First-principles data

## Rb2Hg2UBr6 in C2/m, No. 12
r2SCAN+rVV10 results
mean Bader atomic volume of rubidium: 30.4 Å3
mean Bader atomic volume of mercury: 42.5 Å3
mean Bader atomic volume of uranium: 20.1 Å3
mean Bader atomic volume of bromine: 40.4 Å3

## Mg2Rh5BeB2 in P4/mbm
DFT-r2SCAN results
interband ε2 at 3 eV: 10
interband ε2 at 5 eV: 8.0

## Ba7Pd4Au in Cm, No. 8
DFT-r2SCAN results
remark: metallic, and in good metals electrons carry most of the heat
Pugh's ratio B/G: 2.53
longitudinal wave speed cL: 2.53 km/s
shear sound velocity: 1.29 km/s
vm: 1.44 km/s
Debye temperature TD: 128 K
glass limit of κ_lat: 0.25 W/(m·K)

## WCr2Rh9 in R3m, No. 160
DFT-r2SCAN results
ρ × λ (worst axis): 14.7 ×10⁻¹⁶ Ω m²
transport spin polarisation: -9 %

## SrLa2O4 in Cmcm, No. 63
DFT-r2SCAN results
atomic volume: 17.4 A^3/atom

## Mg5NiRh4 in P4/mmm, No. 123
DFT-r2SCAN results
modulus of rigidity: 63.5 GPa
Young modulus: 162 GPa
Poisson's ratio: 0.28
calculated density: 6.75 g cm⁻³
inverse volume compressibility: 121 GPa
elastic anisotropy (universal index): 0.33

## Nb2Fe3Rh in P63/mmc, No. 194
DFT-r2SCAN results
interband ε2 at 3 eV: 21
interband ε2 at 5 eV: 9.5

## Ca2Au3Al4Sn in P-4m2, No. 115
DFT-r2SCAN results
mean atoms-in-molecules (AIM) charge on Ca: 1.42 e
mean atoms-in-molecules (AIM) charge on Au: -2.61 e
mean atoms-in-molecules (AIM) charge on Al: 1.49 e
mean atoms-in-molecules (AIM) charge on Sn: -0.97 e